We ran r2SCAN+rVV10 on a free-standing (001) film of 6 cation layers cut from tetragonal (P42/nmc) HfO2 (indexed on a 3.6 × 3.6 × 5.2 Å cell, 2×1 cell, bare) (remark: not checked against measurements; it may have no barrier to the lower form; only metastable; the k-mesh can miss a band edge) and found that its two-surface average ionization energy (IE) is 7.68 eV, its average electron affinity (EA) of the top and bottom surfaces is 3.38 eV and its calculated band-gap energy (counting any surface states) is 4.31 eV.
When a free-standing (001) slab of polar orthorhombic (Pca21) ZrO2 with 2 cation layers (polar axis c, in-plane lattice relaxed, with areas as cut, bare, faces named by its polarization as cut) is calculated with HSE06 on r2SCAN+rVV10 geometries (remark: not checked against measurements; the film left that phase as it relaxed, and what it became depends on the search; the k-mesh can miss a band edge), the ionization potential E_vac − E_VBM at the positively polarized surface is 9.37 eV, the ionisation energy at the polarisation's negative face is 9.37 eV, the P+ surface electron affinity is 3.15 eV, the electron affinity (EA) on the face with negative polarisation charge is 3.15 eV and the calculated band-gap energy (counting any surface states) is 6.22 eV.